First-principles data

- tetragonal ZrGeSb in P4/nmm, no. 129: HSE06 with spin-orbit coupling SOC-induced band gap narrowing (HSE06) 0.00 eV